a free-standing (011) film of 8 cation layers cut from polar orthorhombic (Pca21) HfO2 (polar axis c, at -1.5% biaxial strain, with 1 × (OH⁻ added on the positive face and H⁺ added on the negative face) per 36 Å² cell) was studied in r2SCAN+rVV10 (remark: not checked against measurements), where its polar displacement in the film's middle as a share of the bulk's (along the bulk's direction) equals 106 %, its polar displacement of the cations relative to the anions in the film's middle (in-plane magnitude) equals 0.216 Å and its polar displacement of the cations relative to the anions in the film's middle (toward the positive face) equals 0.226 Å.
a free-standing (100) film of 6 cation layers cut from polar orthorhombic (Pca21) ZrO2 (polar axis c, with 2 NH3 taken up on each face per 26 Å² cell) was studied in r2SCAN+rVV10 (remark: not checked against measurements), where its polar displacement in the film's middle as a share of the bulk's (along the bulk's direction) equals 84 %, its polar displacement of the cations relative to the anions in the film's middle (in-plane magnitude) equals 0.243 Å and its polar displacement of the cations relative to the anions in the film's middle (out-of-plane magnitude) equals 0.000 Å.
an unsupported 5-cation-layer (111) slab cleaved from ferroelectric o-Hf0.5Zr0.5O2 (Pca21) (P ∥ c, alternating Hf/Zr planes, 3 H2O(ads)/45 Å² on each face) was studied in r2SCAN+rVV10 (remark: not checked against measurements), where its polar displacement in the film's middle as a share of the bulk's (along the bulk's direction) equals 75 %, its polar displacement of the cations relative to the anions in the film's middle (in-plane magnitude) equals 0.219 Å and its polar displacement of the cations relative to the anions in the film's middle (toward the positive face) equals 0.060 Å.